Simulation summary

Calculations on CuBiS₂ [No. 156] with GGA-PBEsol yield a density of states within about 0.2 eV of the Fermi energy of 0.543 states/eV per atom. Calculations on V6CoNi [Pm-3] (+1% uniaxial strain along [001]) with GGA-PBE yield a density of states within about 0.2 eV of the Fermi energy of 1.048 states/eV per atom. With GGA-PBE, we obtain for AuSn2Sb2 [Aea2] (-1% biaxial strain in the (001) plane) (remark: doubtful) a density of states within about 0.2 eV of the Fermi energy of 0.469 states/eV per atom. With DFT-LDA, we obtain for CdSnSe2 [P4mm] a density of states within about 0.2 eV of the Fermi energy of 0.233 states/eV per atom and an average Fermi velocity of 4.325 10⁵ m/s. With RPBE+SOC, we obtain for Na2TaNbS6 [P4/m] (at 6 GPa) a density of states within about 0.2 eV of the Fermi energy of 0.182 states/eV per atom. With WC, we obtain for InAuO [P4/mmm] (remark: doubtful: it relaxed to a cell whose proportions differ from the given one's by over 8%) a density of states within about 0.2 eV of the Fermi energy of 0.362 states/eV per atom and an average Fermi velocity of 6.074 10⁵ m/s. Calculations on hexagonal Pd₂Ge [No. 189] (-1.5% biaxial strain parallel to (0001)) with GGA-PBEsol yield a density of states within about 0.2 eV of the Fermi energy of 0.214 states/eV per atom, a strain energy per atom of 1.208 meV/atom and an avg. in-plane stress (+ = tension) of -1.395 GPa. With r²SCAN, we obtain for Ta₂Ga₃ [No. 83] a density of states within about 0.2 eV of the Fermi energy of 0.449 states/eV per atom. With r²SCAN, we obtain for TiTaSnSe₆ [No. 156] (under an applied pressure of 4 GPa) a density of states within about 0.2 eV of the Fermi energy of 0.291 states/eV per atom. Calculations on HfTaNbC₃ [No. 107] with DFT-LDA yield a density of states within about 0.2 eV of the Fermi energy of 0.306 states/eV per atom. With revPBE, we obtain for tetragonal WSi2 [I4/mmm] (-1.5% biaxial strain in the (100) plane, other dimensions held) a density of states within about 0.2 eV of the Fermi energy of 0.084 states/eV per atom, a strain energy per atom of 11.26 meV/atom and an avg. in-plane stress (+ = tension) of -9.026 GPa. With DFT-LDA, we obtain for YAu₃ [No. 221] a density of states within about 0.2 eV of the Fermi energy of 0.533 states/eV per atom and an average Fermi velocity of 6.928 10⁵ m/s. Calculations on GaAlNAs [No. 156] (+1.6% biaxial strain parallel to (0001)) with GGA-PBEsol yield a density of states within about 0.2 eV of the Fermi energy of 0.097 states/eV per atom, a strain energy per atom of 5.100 meV/atom and an avg. in-plane stress (+ = tension) of 3.138 GPa. Calculations on Ni₄AgCuSn₂ [No. 123] with GGA-PBE yield a density of states within about 0.2 eV of the Fermi energy of 0.561 states/eV per atom. Calculations on Fe₅Co₄Ni [No. 123] (-1% biaxial strain parallel to (001)) with GGA-PBEsol yield a density of states within about 0.2 eV of the Fermi energy of 0.966 states/eV per atom, a spin polarization near EF of -69.45 %, a maximum spin magnetic moment on a single atom of 2.709 Bohr magnetons, a strain energy per atom of 1.124 meV/atom and an avg. in-plane stress (+ = tension) of -1.478 GPa. With DFT-LDA, we obtain for WTaSTe3 [P3m1] a density of states within about 0.2 eV of the Fermi energy of 0.699 states/eV per atom. Calculations on HfZrTi2N4 [C2/m] with r²SCAN+D3(BJ) yield a density of states within about 0.2 eV of the Fermi energy of 0.388 states/eV per atom. Calculations on TaNbN [No. 156] with GGA-PBEsol yield a density of states within about 0.2 eV of the Fermi energy of 0.373 states/eV per atom and an average Fermi velocity of 6.498 10⁵ m/s. Calculations on LaPdSb₂ [No. 129] with GGA-PBEsol yield a density of states within about 0.2 eV of the Fermi energy of 0.674 states/eV per atom, a G_VRH of 31.78 GPa, a Young's modulus (Voigt–Reuss–Hill average) of 82.98 GPa, a stiffness matrix element C11 of 117.0 GPa, a stiffness matrix element C12 of 54.85 GPa and a stiffness matrix element C13 of 50.87 GPa. Calculations on ZrTiWC [No. 187] with r²SCAN yield a density of states within about 0.2 eV of the Fermi energy of 0.798 states/eV per atom. Calculations on TiMo [No. 65] with r²SCAN yield a density of states within about 0.2 eV of the Fermi energy of 1.111 states/eV per atom, an average Fermi velocity of 4.667 10⁵ m/s, a G_VRH of 37.86 GPa and a Young's modulus (Voigt–Reuss–Hill average) of 106.3 GPa. Calculations on ordered Zr₀.₅Ti₀.₅Ge [No. 166] (uniaxially strained by -1.6% along [0001]) with revTPSS yield a density of states within about 0.2 eV of the Fermi energy of 0.248 states/eV per atom. With GGA-PBE, we obtain for MnCoNi6 [P4/mmm] (+1.5% uniaxial strain along [001]) a density of states within about 0.2 eV of the Fermi energy of 1.153 states/eV per atom, a spin polarization near EF of -65.91 %, a maximum spin magnetic moment on a single atom of 3.381 Bohr magnetons, a strain energy per atom of 1.328 meV/atom and a uniaxial stress (tension positive) of 2.357 GPa. Calculations on TiTa [Cmmm] (+2% biaxial strain in the (001) plane) with GGA-PBE yield a density of states within about 0.2 eV of the Fermi energy of 1.732 states/eV per atom and an average Fermi velocity of 3.606 10⁵ m/s.